Calculated properties

1. Tb4GaSbS9 [Aea2]: PBE0 (remark: 4f levels left out) theoretical smallest direct gap 3.86 eV; vs measured: band gap = 2.44 eV (orthorhombic)
2. orthorhombic Nd2 Te3 [Pnma, No. 62]: r²SCAN0 (remark: 4f levels left out) theoretical band gap 1.21 eV; vs measured: Nd2 Te3 (Th3P4 type, I-43d): band gap = 0.6 eV